{"compound": "intermetallic Y2Zn3In3", "space_group": "Pmmm", "method": "r2SCAN meta-GGA", "bulk modulus [GPa]": 68}
{"compound": "Sr3TaP3O", "space_group": "Pnma", "method": "r²SCAN+rVV10", "bulk modulus [GPa]": 54}